First-principles data

According to PET-OMat, harmonic, on a structure that the potential relaxed and DFT didn't, hcp Zn (remark: the same as without the splitting, since it has no polar mode) has a top Γ-point phonon frequency ν_max with the long-range dipole-dipole (LO-TO) correction of 170 cm^-1.
According to revPBE+D3, SnZrS3 in Pnma, #62 has a top Γ-point phonon frequency ν_max with the long-range dipole-dipole (LO-TO) correction of 343 cm^-1.
According to LDA, rutile-type RuO2 (remark: the same as without the splitting, since it is a metal in LDA) has a top Γ-point phonon frequency ν_max with the long-range dipole-dipole (LO-TO) correction of 740 cm^-1.
At the PBE0 level, zinc-blende CuCl shows a top Γ-point phonon frequency ν_max with the long-range dipole-dipole (LO-TO) correction of 197 cm^-1 and a LO phonon frequency at Γ of 197 cm^-1. As measured, it has a zone-centre LO phonon of 26 meV (bulk value).
At the B3LYP level, tetragonal KHF2 shows a top Γ-point phonon frequency ν_max with the long-range dipole-dipole (LO-TO) correction of 1665 cm^-1.
At the optB88-vdW level, rock-salt YbS (remark: the same as without the splitting, since it is a metal in optB88-vdW) shows a top Γ-point phonon frequency ν_max with the long-range dipole-dipole (LO-TO) correction of 222 cm^-1. In the lab, YbS (Fm-3m) shows a zone-centre LO phonon of 276 cm⁻¹ (77 K, IR).
At the RPBE level, CoRbF3 in Pm-3m, #221 shows a top Γ-point phonon frequency ν_max with the long-range dipole-dipole (LO-TO) correction of 372 cm^-1.
According to HSE06, cubic Mg2Si has a top Γ-point phonon frequency ν_max with the long-range dipole-dipole (LO-TO) correction of 354 cm^-1 and a LO phonon frequency at Γ of 354 cm^-1. As measured, it has a zone-centre LO phonon of 350 cm⁻¹ (300 K, free-carrier Drude term subtracted, dispersive Fourier reflection spectroscopy).
According to r²SCAN+D4, fluorite CdF2 in Fm-3m has a top Γ-point phonon frequency ν_max with the long-range dipole-dipole (LO-TO) correction of 391 cm^-1 and a LO phonon frequency at Γ of 391 cm^-1. As measured, CdF2 (Fm-3m) has a zone-centre LO phonon of 404 cm⁻¹ (fluorite, 298 K).
According to revPBE+D3, rock-salt LaS in Fm-3m (remark: the same as without the splitting, since it is a metal in revPBE+D3) has a top Γ-point phonon frequency ν_max with the long-range dipole-dipole (LO-TO) correction of 273 cm^-1.
At the HSE06+D3 level, ilmenite-type TiMgO3 shows a top Γ-point phonon frequency ν_max with the long-range dipole-dipole (LO-TO) correction of 849 cm^-1.
According to PBE0, tetragonal Na3PS4 in P-421c has a top Γ-point phonon frequency ν_max with the long-range dipole-dipole (LO-TO) correction of 581 cm^-1.
According to r²SCAN+D3, γ-CuI in F-43m has a top Γ-point phonon frequency ν_max with the long-range dipole-dipole (LO-TO) correction of 151 cm^-1 and a LO phonon frequency at Γ of 151 cm^-1. Measurements on it find a zone-centre LO phonon of 18.7 meV (zincblende, 4 K).
At the PBEsol, harmonic, on the crystal relaxed again in that level, α-W2LuKO8 shows a top Γ-point phonon frequency ν_max with the long-range dipole-dipole (LO-TO) correction of 924 cm^-1.
At the HSEsol level, Fe2MgO4 in Imma, #74 shows a top Γ-point phonon frequency ν_max with the long-range dipole-dipole (LO-TO) correction of 751 cm^-1.
According to r2SCAN, B1 MnO (remark: with HSE06's ε∞) has a top Γ-point phonon frequency ν_max with the long-range dipole-dipole (LO-TO) correction of 549 cm^-1 and a LO phonon frequency at Γ of 549 cm^-1. In the lab, it shows a zone-centre LO phonon of 552 cm⁻¹ (rocksalt, 298 K, IR reflectance).
At the r²SCAN0 level, α-AlTi3C2 (remark: the same as without the splitting, since it is a metal in r²SCAN0) shows a top Γ-point phonon frequency ν_max with the long-range dipole-dipole (LO-TO) correction of 686 cm^-1.
At the revPBE+D3 level, wurtzite CdSe in P63mc, #186 shows a top Γ-point phonon frequency ν_max with the long-range dipole-dipole (LO-TO) correction of 205 cm^-1. Experimentally, it has a zone-centre LO phonon of 210 cm⁻¹ (bulk, Raman).
According to BLYP, Rb2ZrF6 in P-3m1 has a top Γ-point phonon frequency ν_max with the long-range dipole-dipole (LO-TO) correction of 546 cm^-1.
According to r2SCAN, CoTiO3 in R-3 (remark: with HSE06's ε∞) has a top Γ-point phonon frequency ν_max with the long-range dipole-dipole (LO-TO) correction of 777 cm^-1.
At the HSE06+D3 level, Si shows a top Γ-point phonon frequency ν_max with the long-range dipole-dipole (LO-TO) correction of 543 cm^-1. When Si (Fd-3m) is measured, the zone-centre LO phonon is 508 cm⁻¹ (diamond, 290 K).
According to RPBE, fluorite-type SrCl2 in Fm-3m, #225 has a top Γ-point phonon frequency ν_max with the long-range dipole-dipole (LO-TO) correction of 206 cm^-1 and a LO phonon frequency at Γ of 206 cm^-1. Experimentally, it has a zone-centre LO phonon of 228 cm⁻¹ (fluorite, F1u mode, infrared).
At the r²SCAN+D3 level, zircon-type VLuO4 shows a top Γ-point phonon frequency ν_max with the long-range dipole-dipole (LO-TO) correction of 978 cm^-1.
At the revPBE+D3 level, tetragonal BiOCl in P4/nmm shows a top Γ-point phonon frequency ν_max with the long-range dipole-dipole (LO-TO) correction of 518 cm^-1.